Calculations on a C atom (in C4H12NSi; bonded to 3 H and N; one of 2 alike) of the adsorbed product of the step O-H* + SiMe2(NMe2)2 → O-SiMe2(NMe2)* + HNMe2 on amorphous SiO₂ surface at a coverage of 4.1 OH per nm² (0.69 nm⁻² coverage) with r2SCAN ΔSCF on r2SCAN+rVV10 geometries (remark: not checked against measurements; one small patch, and a learned potential made the glass; the surface is metastable, as it has a lower form; the product may have lower forms) yield a core-level C 1s binding-energy shift (relative to C bonded to 3 H and N in gaseous SiMe2(NMe2)2) of 0.25 eV, an initial-state part of the C 1s shift (relative to C bonded to 3 H and N in gaseous SiMe2(NMe2)2) of 0.99 eV and a final-state (screening) part of the C 1s shift (relative to C bonded to 3 H and N in gaseous SiMe2(NMe2)2) of -0.74 eV.